{"compound": "In₂B₄NSb₅", "space_group": "#156", "method": "DFT (PBEsol)", "ΔHf [eV/atom]": 0.5}
{"compound": "GeSiC₂", "space_group": "#25", "method": "revPBE", "remark": "doubtful: it includes the strain energy of another functional's geometry", "ΔHf [eV/atom]": 0.7}
{"compound": "HgGe4S5", "space_group": "I4/mmm", "method": "PET-OMat-S (machine-learned potential)", "ΔHf [eV/atom]": -0.2}
{"compound": "Sn₂HfS₅Se", "space_group": "#156", "method": "PET-MAD-S 1.6 (machine-learned potential)", "remark": "doubtful: it includes the strain energy of another functional's geometry", "ΔHf [eV/atom]": -0.9}
{"compound": "6H-SiC", "space_group": "#186", "measured": "formation enthalpy -0.338 eV/atom (6H, 298 K)", "method": "DFT (PBE)", "remark": "doubtful: it includes the strain energy of another functional's geometry", "ΔHf [eV/atom]": -0.3}
{"compound": "V5GeSi2", "space_group": "I4/mcm", "method": "DFT (PBE)", "ΔHf [eV/atom]": -0.5}
{"compound": "Ge₃Sb₄", "space_group": "#176", "method": "DFT (PBE)", "ΔHf [eV/atom]": 0.2}
{"compound": "V₂CrFe", "space_group": "#123", "method": "TPSS", "remark": "doubtful: it includes the strain energy of another functional's geometry", "ΔHf [eV/atom]": -0.2}